formula	symmetry	case	method	remark	result
lone O2 molecule on a substrate-free, pristine SiO2 sheet with the hexagonal bilayer structure	-	in its well within the opening	rev-vdW-DF2 on r2SCAN+rVV10 geometries	-	M_tot (spin) 2 Bohr magnetons
gas-phase reaction SeMe(CF3) → SeMe + CF3	-	-	ωB97M-V//PBE0-D3(BJ)	-	bond-breaking enthalpy at 298 K 271.4 kJ mol⁻¹; Gibbs energy change on reaction at 298 K and 1 bar 222 kJ mol⁻¹; Gibbs energy change on reaction at 500 K and 1 bar 188 kJ mol⁻¹; Gibbs energy change on reaction at 700 K and 1 bar 154 kJ mol⁻¹
Mo2N (dimolybdenum nitride)	#141	N lattice sites left vacant at random, 6.2 per 100 lattice sites, or 19% of the N sites	DFT (PBEsol)	the perfect host distorts too; even the perfect host changes shape in PBEsol, so it may not keep this structure	density of states at the Fermi level 0.56 states/(eV atom)
polar orthorhombic (Pca21) HfO2 with Nb on 6.25% of the cation sites and N on 3.12% of the anion sites	-	stress-free, one quasi-random Hf30Nb2O62N2 cell, uniform polarization reversal with the polar and spacer layers swapping roles	r2SCAN+rVV10	-	mean anion shift relative to the cation sublattice 0.572 Å; average effective charge carried by an anion during switching -1.98 e
bare W(110)	-	bis(ethylbenzene)molybdenum adsorbed on a full inhibitor layer of bis(dimethylamino)dimethylsilane (bound by SiMe2(NMe2)2 → SiC4H12N* + C2H6N*; 1.3 per nm²), 1.48 nm² cell	r2SCAN+rVV10	-	closest C···H contact, C of the molecule to H of an inhibitor 2.54 Å; height of the precursor Mo atom above the topmost heavy atom of the undisturbed layer 3.0 Å; Bader net charge of the adsorbate 0.05 e
polar orthorhombic (Pca21) ZrO2 with Ce on 12.5% of the cation sites, with the dopants clustered on neighbouring sites	-	stress-free, Zr28Ce4O64 cell, single domain, axis 1 the long one and 3 along the polarization as counted from fluorite	DFT-LDA	not checked against measurements	C11 373 GPa; C22 390 GPa; C33 378 GPa; C23 143 GPa; C13 138 GPa; C12 161 GPa
atomic Al adsorbed on Ir(111) precovered with 11.6 Al per nm²	-	1.03 nm² cell	rev-vdW-DF2	this method missed its lab check on clean surfaces; the surface itself rearranges; the layer rearranges into a higher form than its reference, and a lower one may exist; the search may have missed a lower arrangement of the layer	formation energy relative to the Al bulk phase -0.37 eV; change in adsorption energy relative to the clean surface (positive = weaker binding) 0.88 eV
oxygen vacancy (V_O) close to the interface of arsenic-terminated In0.5Ga0.5As(001) with Al2O3	-	1.8 Å into the amorphous Al2O3 from interface 1, the upper As-terminated (001) face of In0.5Ga0.5As against Al2O3, total charge +1, reaction: H in the O vacancy → the vacancy + H on a nearby anion	HSE06 + transition-state theory with a kT/h prefactor	one path at one site in one model; an end point may not be fully relaxed; may include a change elsewhere in the stack; more than one step, with one saddle converged; not checked against measurements	log10 of the zero-point-energy-corrected forward reaction frequency in Hz (s⁻¹) at 125 °C -1.8; log10 of the zero-point-energy-corrected forward reaction frequency in Hz (s⁻¹) at 400 °C 4.4
silicon (100)-(2×1) with a single hydrogen on each dimer atom	-	etch step (*Si)2(*SiH)SiH + H2O(g) + H2O(g) → (*Si)2SiH(OH) + *SiH2 + H2O(g) (H2O breaking the Si-Si dimer bond, with a second H2O as the proton's relay), 1.18 nm² cell	rev-vdW-DF2//r2SCAN+rVV10	r2SCAN+rVV10 missed its lab check on barriers	activation barrier relative to the adsorbed state 1.10 eV; ΔETS (relative to the separated reactants) 0.60 eV; reverse barrier from the adsorbed products 1.58 eV
amorphous In-Ga-Zn-O (In:Ga:Zn = 2:1:1)	-	Ga atom (bonded to 4 O at 1.85 to 1.93 Å), defect-free, quenched sample 4	LAK on r2SCAN geometries	such values missed their lab check; a learned potential made the glass	⁷¹Ga quadrupole coupling C_Q (eQV_zz/h) 14.4 MHz
amorphous In-Ga oxide (In:Ga = 3:1)	-	Ga atom (neighbours O at 1.81, 1.88 and 1.89 Å; nearest metal Ga at 3.29 Å; 1.84 Å from the defect) with the most spin in its sphere at an O vacancy (charge +1; the missing O was bonded to 2 In and 2 Ga; nearest metals Ga at 1.8 Å, Ga at 2.2 Å, In at 2.5 Å, In at 2.6 Å and In at 3.6 Å)	LAK on r2SCAN geometries	a learned potential made the glass; it may ionize in a larger cell; this form is never the stable one in HSE06	s-projected atomic spin population (PAW sphere) 0.122 electrons; p-projected spin density integrated over the atomic PAW sphere 0.109 electrons; d contribution to the atomic spin moment inside the PAW sphere 0.003 electrons
Al/Ta-substituted SrTiO3 in the perovskite structure (1 Ti-site Al and 1 Ti-site Ta per 8 f.u.)	-	lowest arrangement found, stress-free, space group Pm, pseudocubic axes a ≤ b ≤ c, single domain at 0 K and fixed strain	DFT-LDA	the same calculation in r2SCAN+rVV10 missed its lab check; functionals disagree over twofold along one direction; the cell is polar, so this may be a frozen ferroelectric's response; omits the quantum motion that keeps real SrTiO3 non-polar	mean static dielectric constant ε0 157; εa(0) 141; static relative permittivity along the b axis 146; static permittivity εc 184
the gas-phase ion-pair formation e⁻ + HfCp(OH)2 → Hf(OH)2⁺ + Cp⁻ + e⁻	-	-	r2SCAN-D4//ωB97X-D3(BJ)	not checked against measurements	thermochemical threshold Eth(0 K) 8.99 eV
Pt4/Ru(0001)	-	unreacted with the surface	DFT (PBEsol)	the same calculation in r2SCAN+rVV10 missed its lab check; a larger cell may hold a lower, longer shape	energy of the heaped or upright form less the flat-lying form 1.14 eV
prereaction complex for gas-phase formation of Ru(C2H5)(C6H6)I from Ru(C6H6) and CH3CH2I by oxidative addition (OA)	-	triplet	r2SCAN-D4//ωB97X-D3(BJ) (ωB97X-V for some structures)	not checked against measurements	298 K enthalpy referenced to the isolated reactants -109.7 kJ mol⁻¹
gas-phase reaction Ir(allyl)(cod) → Ir(allyl) + cod	-	cod: 1,5-cyclooctadiene	a collision-limit estimate on ωB97M(2)//PBE0-D3(BJ)	not checked against measurements	log10 of the upper limit to the high-pressure-limit rate constant (s⁻¹) at 200 °C -24.8; log10 of the upper limit to the high-pressure-limit rate constant (s⁻¹) at 300 °C -17.0; log10 of the upper limit to the high-pressure-limit rate constant (s⁻¹) at 400 °C -11.5
superlattice built from repeated rutile TiO2/SnO2 (100) bilayers	-	1 and 1 cation planes in turn, stress-free, space group Cmm2, the ideal rutile cell's axes	DFT-LDA	not checked against measurements	cell length a 4.653 Å; cell parameter along the b axis 4.653 Å; unit-cell dimension c 3.051 Å; V/f.u. 33.03 Å3; largest departure of a unit-cell angle from 90° 0.3 °
gas-phase reaction C6H5NH2 + Si(OCH3)(OSiH3)3 → Si(OH)(OSiH3)3 + C6H5NHCH3	-	second reactant: a molecular model of a methoxy group; surface modeled: silica	ωB97M-V//ωB97X-D3(BJ)	-	Eckart tunneling correction factor for the highest transition state at 100 °C 1.4; Eckart tunneling correction factor for the highest transition state at 200 °C 1.2; Eckart tunneling correction factor for the highest transition state at 300 °C 1.1; Eckart tunneling correction factor for the highest transition state at 400 °C 1.1
an isolated pair of neutral Ru and Pb atoms	-	lowest electronic state found	scalar-relativistic r2SCAN	-	E_HOMO at R = 0.9 Å -5.04 eV; E_HOMO at R = 1 Å -4.51 eV; E_HOMO at R = 1.1 Å -4.87 eV; E_HOMO at R = 1.2 Å -4.52 eV; E_HOMO at R = 1.3 Å -4.29 eV; E_HOMO at R = 1.4 Å -4.06 eV
hydroxylated cubic bixbyite In2O3(111) at a bridging OH coverage of 3.4 per nm²	-	band of the O-H stretch of OH bonded to three In (3 modes per cell), 1.8 nm² cell	r2SCAN+rVV10	-	bond length averaged over the stretching bonds 0.964 Å; bond-parallel Cartesian force constant k∥ between the two bonded atoms 49.5 eV/Å²
gaseous SbCl⁻	-	anion of: antimony monochloride	ωB97M-V//ωB97X-D3(BJ)	-	spin multiplicity of the ground state 2
hydroxylated α-Al2O3(0001), with 15.3 bridging OH per nm²	-	surface O atom (bonded to H and 2 Al, and to Zn of the adsorbate; donating 2 H bonds to O; level with the adsorbate-free surface's top heavy atom; one of 2 alike) beside intact adsorbed ZnCl2, coverage 0.73 per nm²	r2SCAN ΔSCF on r2SCAN+rVV10 geometries	its lab check passed, but had no case like this	O 1s binding energy (referenced to the vacuum level of the adsorbate-free surface, calibrated to one measured line) 536.00 eV; EB(O 1s) − EB(substrate O 1s) 1.76 eV; initial-state term of ΔEB(O 1s) relative to the substrate line 1.31 eV; final-state component of the O 1s CLS (referenced to the substrate line) 0.45 eV
Si in place of Hf at the 180° domain wall on (100) in polar orthorhombic (Pca21) HfO2	-	with the tetragonal pattern kept and the polar layers in register, charge 0, defect at (0.5, 0, 0.5) of the non-polar parent's cell, one defect per 51 Å² of wall	LDA on r2SCAN+rVV10 geometries	not checked against measurements	absolute value of the defect energy difference between the two domains 0.001 eV
an isolated pair of neutral Ga and Mo atoms	-	lowest electronic state found, relative to the separate atoms	scalar-relativistic LDA	not checked against measurements	interaction energy at a separation of 2.2 Å -1.530 eV; interaction energy at a separation of 2.4 Å -1.867 eV
CoSi2 (cobalt disilicide)	#225	free-standing [100] NW (diameter 1.04 nm), 36 atoms per repeat, as Co12Si24, 300 K, current along the wire	RPBE on rescaled r2SCAN geometries	not checked against measurements	ballistic conductance at -0.2 eV relative to the Fermi level 3.11 G₀; ballistic conductance at -0.1 eV relative to the Fermi level 3.56 G₀; ballistic conductance at +0.1 eV relative to the Fermi level 3.16 G₀; ballistic conductance at +0.2 eV relative to the Fermi level 5.12 G₀
amorphous In-Ga-Zn oxide (In:Ga:Zn = 2:3:1)	-	O atom (bonded to 2 In, 1 Ga and 1 Zn; 3.82 Å from the defect) at an O vacancy holding one H (charge +1; as H on metal; the missing O was bonded to 2 In, 1 Ga and 1 Zn; nearest metals Ga at 1.8 Å, In at 2.1 Å, Zn at 2.5 Å, In at 2.5 Å and In at 3.6 Å)	HSE06 on r2SCAN geometries	such values missed their lab check; a learned potential made the glass	C_Q (e²qQ/h) of ¹⁷O 3.33 MHz
Nb2SnC MAX phase	P63/mmc	-	RPBE + Boltzmann transport	the same calculation in r2SCAN missed its lab check	electrical resistivity due to phonon scattering at 673 K, current along a 34.6 micro-ohm cm; electrical resistivity due to phonon scattering at 673 K, current along c 74.0 micro-ohm cm; orientationally averaged phonon-limited resistivity at 673 K 42.1 micro-ohm cm
one Mn atom on free-standing monolayer 1H-MoSe2 with a vacancy of one Mo and all its six Se neighbours	-	-	HSE06+rVV10 on r2SCAN+rVV10 geometries	not checked against measurements; the empty opening is metastable; a trap on the path costs more to leave; leaving the opening costs more	penetration barrier through the sheet from the landing site 0.22 eV
amorphous solid Cu50Si50	-	melt-quenched	DFT (PBEsol)	a learned potential made the glass	shortest Cu–Cu distance 2.36 Å; separation of the closest Cu–Si pair 2.25 Å; shortest Si–Si distance 2.29 Å
copper (111) surface, bare before adsorption, with 13.7 × 10¹⁴ I atoms/cm² adsorbed	-	removal of one surface atom as CuI(g), 0.66 nm² cell	rev-vdW-DF2//r2SCAN+rVV10	not checked against measurements; a rebuilt layer, which a real surface needn't reach; an upper bound; r2SCAN+rVV10's magnetism here may be an artefact	removal energy at the easiest site found, with any ligands taken from the surface 3.02 eV
Ti at the Σ3 (111)[1-10] symmetric tilt grain boundary in fcc Al	-	substituting for Al 2.3 Å from the boundary plane, one solute atom per 0.83 nm²	r2SCAN meta-GGA	this method missed its lab check; may depend on the cell's size	impurity segregation energy with respect to the substitutional position in bulk Al (negative = attractive) 0.03 eV
loss of one F atom from adsorbed SiF2 to the surface, forming SiF* and F*, on Si-terminated TaSi2(10-12)	-	-	rev-vdW-DF2	this method missed its lab check; the surface itself rearranges	ETS − EIS, with the adsorbed reactant as initial state 0.46 eV; ETS − E(gas-phase reactant) -1.28 eV